Calculated properties

According to DFT-PBEsol, the (010) surface plane of In3GaN2As2 (space group Cm, No. 8) (9.6 Å film) has a specific surface energy of 0.6 J m⁻².

At the hybrid DFT (HSE06) level, a neutral missing Zr atom (v_Zr) (site 4 of 5) in intermetallic ScZr12Al3 (space group P4/mmm, No. 123) (32-atom cell) shows an average DOS within approximately ±0.4 eV of the Fermi level of 0.802 states/eV per atom.

At the DFT (r2SCAN) level, intermetallic HfPdAgIn (space group F-43m, No. 216) shows a theoretical band gap Eg of 0.0 eV.

At the DFT-PBEsol level, intermetallic Co4NiCu3 (space group R-3m, No. 166) shows an average DOS within approximately ±0.4 eV of the Fermi level of 1.093 states/eV per atom, an electron spin polarization in an energy window around EF of -66.10 % and a largest on-site spin moment of 1.634 Bohr magnetons.

At the DFT (r2SCAN) level, V substituting for W in WRuB4 (space group P-6m2) (1 in 4) shows a unit-cell parameter a of 2.903 angstrom, a c-axis lattice parameter of 7.477 angstrom, an average of the 8 shortest interatomic distances from the doping site of 2.259 angstrom and a relative change in mean atomic volume of -1.164 %.

At the hybrid DFT (HSE06) level, the francium lutetium sulfide FrLuS2 (space group R-3m, No. 166) shows a V/N of 29 A^3/atom.

At the r2SCAN+D3(BJ) level, a sheet of HfTiS2Se2 (space group Pm) (1 layer) shows a theoretical band gap Eg of 0.4 eV.

According to hybrid DFT (HSE06), a neutral Mo-on-Pt antisite (Mo_Pt) in intermetallic Mo6PtAl (space group P-4m2, No. 115) (32-atom cell, from the pure elements) (remark: doubtful: it includes the strain energy of another functional's geometry) has a defect formation enthalpy ΔHf of 0.7 eV.

According to DFT-PBEsol, the strontium iridium sulfide Sr4IrS6 (space group R-3c, No. 167) (remark: doubtful: the average over energy may be far from the value at the Fermi level itself, and can even change the other way) has an average DOS within approximately ±0.4 eV of the Fermi level of 0.529 states/eV per atom.

At the PBEsol+SOC level, the (11-20) surface plane of tantalum titanium oxide TaTi2O6 (space group P-31m, No. 162) (5.0 Å film) shows an electron affinity χ of 4.3 eV.

According to DFT-PBEsol, intermetallic Sc2IrCo (space group Fm-3m, No. 225) has a V/N of 15 A^3/atom.

At the DFT-PBEsol level, the (001) surface plane of intermetallic PdAuCu3 (space group C2/c, No. 15) (6.5 Å film) shows a workfunction of 5.1 eV.

At the DFT-PBEsol level, Bi substituting for Se in MgZnSeTe (space group R3m) (1 in 16) shows a total spin magnetic moment of the cell of 1 Bohr magnetons and a largest on-site spin moment of 0.232 Bohr magnetons.

According to SevenNet-l3i5 (machine-learned potential), Cd substituting for Fe (Cd_Fe) in L10 NiFe (space group P4/mmm, No. 123) (1 in 16) has a substitution energy of 1.3 eV.

At the DFT (LDA) level, B substituting for C (B_C) (site 6 of 8) in Si3C4 (space group Imm2, No. 44) (6.25% B) shows an average DOS within approximately ±0.4 eV of the Fermi level of 0.040 states/eV per atom.

According to DFT-PBEsol, P substituting for C (P_C) in potassium carbide KC (space group I41/acd, No. 142) (1 in 16) has a theoretical maximum bandgap in the neighbourhood of the Fermi energy of 1.975 eV and a theoretical gap between the highest occupied and lowest unoccupied levels of 0.330 eV.